DFT results

formula & space group & theory & net moment with spins free to turn [μB per formula unit] \\
\hline
Cu$_{4}$FeGa$_{3}$Rh$_{2}$O$_{11}$ & P3m1 & r2SCAN+U, by a search for non-collinear orders & 0.00 \\
Fe$_{3}$GaO$_{6}$ & Pna2$_{1}$ & r2SCAN+U, by a search for non-collinear orders & 1.50 \\
L12-ordered Mn$_{3}$Ir & - & r2SCAN, by a search for non-collinear orders & 0.00 \\
FeF$_{3}$ (iron trifluoride) & P6/mmm & r2SCAN, by a search for non-collinear orders & 0.00 \\
BaHg$_{3}$Sc$_{2}$Ru$_{2}$O$_{12}$ & Pn$\bar{3}$ & r2SCAN+rVV10, by a search for non-collinear orders & 0.00 \\
FeO(OH) (iron(III) oxide-hydroxide) & R3m & r2SCAN+U+rVV10, by a search for non-collinear orders & 0.00 \\
LaCu$_{3}$AlTc$_{3}$O$_{12}$ & R$\bar{3}$ & r2SCAN+U, by a search for non-collinear orders & 2.04 \\
manganosite (manganese monoxide) & - & r2SCAN+U, by a search for non-collinear orders & 0.00 \\